Simulation summary

r2SCAN meta-GGA gives a Zn atom (bonded to 4 O; 3.06 Å from the defect) at interstitial H (charge +1; as a hydroxyl; nearest metals Ga at 2.4 Å, Zn at 2.5 Å, Ga at 2.6 Å, Zn at 3.1 Å and Zn at 3.1 Å) in amorphous Ga-Zn-O with Ga:Zn = 1:1 (remark: such values missed their lab check; a learned potential made the glass; includes a lasting rearrangement of the glass; the sign means little, as η is near 1) a nuclear quadrupole coupling constant C_Q of ⁶⁷Zn of -23.3 MHz and an EFG asymmetry parameter η of 0.90.